DFT results

Crystal; Case; Theory; Remark; Result
gallium on the silicon site near the interface of Si3N4 on polar-face GaN; 5.6 Å into amorphous Si3N4 from interface 1 (Ga face, (0001), of GaN), site bonded to 4 N; r²SCAN; "one site in one model; the glass itself may hold the carrier; includes a wider rearrangement of the stack; involves a charge at which the stack's own anions bond to each other; its depth differs with its charge; the same calculation in HSE06 missed its lab check"; transition level above valence band of GaN (+1/-1) 0.96 eV
oxygen vacancy with an added hydrogen atom near the interface of SiO2 deposited on the polar faces of GaN; 2.5 Å deep in a-SiO2 on Ga-face GaN (0001), interface 1; r²SCAN; "one site in one model; the passivant doesn't stay bonded at the defect; the defect moves or rebonds away from this site; the same calculation in HSE06 missed its lab check"; transition level above valence band of GaN (+3/+1) 0.91 eV
missing O atom near the interface of an Al2SiO5 film on GaN(0001); 4.0 Å deep in amorphous Al2SiO5, from the Ga-face GaN(0001) interface (no. 1), at a site with bonds to 2 Al and 1 Si; HISS; "one site in one model; a nearby site is lower; a lower state of another sort isn't counted; includes a wider rearrangement of the stack; a lower structure may be missing; the same calculation in HSE06 missed its lab check"; transition level above valence band of GaN (+2/0) 3.26 eV